Calculated properties

[Boltzmann equation in the hybrid HSE06, with Ir's mass set to 74.9] iridarsenite (IrAs2), temperature: 300, mass of: Ir, mass: 74.9: average lattice thermal conductivity at 300 K from the Boltzmann transport equation (HSE06, mass of one element changed) = 47.63 W/m·K, largest principal value of the HSE06 BTE lattice thermal conductivity tensor at 300 K after mass substitution on one element = 51.24 W/m·K, lattice thermal conductivity along the least conductive direction at 300 K (BTE, HSE06, atomic mass of one element changed) = 41.81 W/m·K, κL,max/κL,min at 300 K (HSE06 phonon BTE, mass of one element altered) = 1.23, average isotopically pure lattice thermal conductivity at 300 K (BTE, HSE06, atomic mass of one element changed) = 47.72 W/m·K, phonon ⟨Γ/ω⟩ at 300 K (HSE06, BTE, modified mass for one element) = 0.16 %
[r²SCAN] ordered Zr0.75Ti0.25SnO3 (Pm), (031)-oriented surface: γ_surf = 0.86 J m-2
[r2SCAN, with independent particles] Al3Sc5 (C2/m): k_film(248 nm) = 1.46, n (film, λ = 248 nm) = 2.13
[r2SCAN+rVV10] CsHf2Te6 (Immm): crystal density = 6.98 g cm⁻³, formation energy ΔEcp relative to the most competing phases = 35 meV/atom, crystal binding energy relative to isolated atoms = 4.14 eV per atom, electronic DOS g(EF) = 0.12 per eV per atom
[r²SCAN] CaGeN2 (I-42d), (301) surface: γ_surf = 1.66 J m-2
[r²SCAN] In4Co2Tc (P4/mmm), (112)-oriented surface: vacuum work function = 4.38 eV
[HSE] HfO2 (P42/nmc): E_f = -3.59 eV per atom [experiment: HfO2 (phase not stated): formation enthalpy -271 kcal/mol, or -3.92 eV/atom (298 K)]
[r2SCAN+rVV10] orthorhombic SrGe2: magnetic moment = 0.00 μ_B/atom
[r²SCAN] Hf6C (P-3m1), (01-12)-oriented surface: vacuum work function = 3.93 eV
[r2SCAN+U] SrMnSe2O6 (P2_1/c): E_f = -1.80 eV per atom
[r²SCAN] Li3VS4 (P-43m): r2SCAN-BTE κl ∥ a at 300 K = 2.53 W/m·K, phonon thermal conductivity along b at 300 K from r²SCAN Boltzmann transport calculations = 2.53 W/m·K, r2SCAN BTE lattice thermal conductivity along c at 300 K = 2.53 W/m·K, thermal-conductivity-weighted median phonon mean free path at 300 K from r2SCAN BTE calculations = 28.1 nm, average lattice thermal conductivity κL at 300 K without isotope scattering (Boltzmann transport equation, r2SCAN) = 2.54 W/m·K, 4ph scattering rate Γ_4ph normalised by the total rate for heat-carrying modes at 300 K (BTE with r2SCAN force constants) = 38.7 %
[r²SCAN] Cu2Sr3Si3 (Amm2): E_f = -0.31 eV per atom